Q: What does DFT-PBEsol give for neutral Pt on the Co site in Co-Pt compound Co2Pt in I4/mmm, No. 139 (27-atom cell)?
A: The density of states within about 0.4 eV of the Fermi level is 1.019 states/eV per atom, the spin polarisation near the Fermi level is -47.10 %, the net spin moment of the cell is 33 μB and the largest spin moment on one atom is 1.831 μB.

Q: What does DFT-PBEsol give for a neutral Nb-on-In antisite in Nb3In in P4/mmm (32-atom cell)?
A: The density of states within about 0.4 eV of the Fermi level is 0.739 states/eV per atom.

Task: estimate the DFT-PBEsol result for neutral O in an interstitial position in lanthanum palladium copper arsenide La2PdCu3As4 in P-4m2, No. 115 (30-atom cell).
Answer: density of states within about 0.4 eV of the Fermi level 0.301 states/eV per atom

Task: estimate the DFT-PBEsol result for the neutral O vacancy (next to 2 Pd and 1 Sb) in Pd3SbO8 in R-3m, No. 166 (24-atom cell) (remark: doubtful: the average over energy may be far from the value at the Fermi level itself, and can even change the other way).
Answer: density of states within about 0.4 eV of the Fermi level 0.300 states/eV per atom

Task: estimate the hybrid DFT (HSE06) result for a Ge-for-C substitution (site 7 of 7) in TaSi6C7 in R3m, No. 160 (3.57% Ge).
Answer: density of states within about 0.4 eV of the Fermi level 0.122 states/eV per atom

Q: What does LAK give for Mg2Pt5As2 in P4/mmm (remark: doubtful: it relaxed to a cell whose proportions differ from the given one's by over 8%)?
A: The density of states within about 0.4 eV of the Fermi level is 0.351 states/eV per atom.

Q: What does hybrid DFT (HSE06) give for the neutral Mg vacancy in magnesium indium nitride Mg2InN in R-3m, No. 166 (28-atom cell) (remark: doubtful)?
A: The density of states within about 0.4 eV of the Fermi level is 0.202 states/eV per atom.

Q: What does hybrid DFT (HSE06) give for ZrSiP2 in Pm, No. 6?
A: The density of states within about 0.4 eV of the Fermi level is 0.049 states/eV per atom, the shear modulus (Hill average) is 93.67 GPa, the Young's modulus (Hill average) is 225.3 GPa and the Poisson's ratio (Hill average) is 0.203.

Q: What does mBEEF give for the tantalum germanide Ta10Ge7 in P-31m, No. 162?
A: The density of states within about 0.4 eV of the Fermi level is 0.457 states/eV per atom.

Task: estimate the DFT (LDA) result for a Pt-for-Co substitution (site 3 of 6) in Co-Ag-Cu compound Co6AgCu7 in Amm2, No. 38 (16.7% Pt).
Answer: density of states within about 0.4 eV of the Fermi level 0.800 states/eV per atom, spin polarisation near the Fermi level -46.12 %, net spin moment of the cell 7.447 μB and largest spin moment on one atom 1.534 μB

Q: What does DFT (r2SCAN) give for Fe5Pt4Pd in C2/m?
A: The density of states within about 0.4 eV of the Fermi level is 0.593 states/eV per atom, the spin polarisation near the Fermi level is -50.08 % and the largest spin moment on one atom is 3.196 μB.

Task: estimate the DFT (LDA) result for the Cu-Al compound Cu3Al4 in R-3m, No. 166.
Answer: density of states within about 0.4 eV of the Fermi level 0.317 states/eV per atom

Q: What does v2-sregTM give for the niobium molybdenum aluminum carbide Nb2Mo2AlC3 in P63/mmc, No. 194?
A: The density of states within about 0.4 eV of the Fermi level is 0.467 states/eV per atom.

Task: estimate the DFT-PBEsol result for neutral Nb on the Ge site (next to 8 Ge, 2 Nb, 1 Si and 3 Ti) in Ti3NbGe5Si3 in P2, No. 3 (36-atom cell).
Answer: density of states within about 0.4 eV of the Fermi level 0.380 states/eV per atom

Q: What does hybrid DFT (HSE06) give for CoNiInSb in Pmma?
A: The density of states within about 0.4 eV of the Fermi level is 0.334 states/eV per atom, the spin polarisation near the Fermi level is 0.52 % and the largest spin moment on one atom is 1.598 μB.

Task: estimate the DFT-PBEsol result for a Sr-for-K substitution in KTiF2Cl2 in P4/mmm, No. 123 (1 in 4).
Answer: density of states within about 0.4 eV of the Fermi level 0.378 states/eV per atom, spin polarisation near the Fermi level 98.21 %, net spin moment of the cell 5 μB and largest spin moment on one atom 0.913 μB

Q: What does DFT-PBEsol give for Ti3Cr2C2N3 in R-3m?
A: The density of states within about 0.4 eV of the Fermi level is 0.571 states/eV per atom, the spin polarisation near the Fermi level is 33.59 % and the largest spin moment on one atom is 1.502 μB.

Q: What does MS0 give for the neutral Mg vacancy (next to 3 Ir, 7 Mg and 4 Pd) in Mg-Ir-Pd compound Mg6IrPd2 in P-3m1, No. 164 (36-atom cell)?
A: The density of states within about 0.4 eV of the Fermi level is 0.347 states/eV per atom.

Q: What does DFT (LDA) give for the neutral Pt vacancy (8-fold site) in CaCu5-type SrPt5 (36-atom cell)?
A: The density of states within about 0.4 eV of the Fermi level is 0.756 states/eV per atom.

Task: estimate the optB88-vdW result for an In-for-Pb substitution in lead silicide PbSi3 in P-4m2, No. 115 (1 in 8).
Answer: density of states within about 0.4 eV of the Fermi level 0.194 states/eV per atom

Q: What does DFT-PBEsol give for the Pt-Pd-Ni compound PtPd3Ni4 in I4/mmm, No. 139?
A: The density of states within about 0.4 eV of the Fermi level is 1.512 states/eV per atom, the spin polarisation near the Fermi level is -48.95 % and the largest spin moment on one atom is 0.759 μB.

Q: What does TM give for Mg2Zr4CN in P-3m1, No. 164?
A: The density of states within about 0.4 eV of the Fermi level is 0.677 states/eV per atom.

Q: What does DFT-PBEsol give for a neutral Ge vacancy (next to 4 Si) in Ge3Si7C2 in P3m1 (48-atom cell)?
A: The density of states within about 0.4 eV of the Fermi level is 0.173 states/eV per atom.

Task: estimate the hybrid DFT (HSE06) result for the Nb-Mo compound NbMo6 in R-3, No. 148.
Answer: density of states within about 0.4 eV of the Fermi level 0.426 states/eV per atom